Simulation summary

[rev-vdW-DF2] Ni(CH3N(CH2)CH2CH(CH3)O)(dmap) adsorbed on Ni-terminated δ-Ni2Si(100) (axes b < a < c), dmap: 1-dimethylamino-2-propoxide: d(Ni–N) in the adsorbate = 2.03 angstrom, maximum C-N bond length within the adsorbate = 1.49 angstrom, longest C-C bond length in the adsorbate = 1.53 angstrom, maximum C-O bond length within the adsorbate = 1.45 angstrom, d(Ni–O) in the adsorbate = 2.01 angstrom
[rev-vdW-DF2] Ni(tmeda)Cl adsorbed on Si-terminated NiSi2(111), tmeda: tetramethylethylenediamine: d(Ni–N) in the adsorbate = 2.03 angstrom, d(Ni–Cl) in the adsorbate = 2.48 angstrom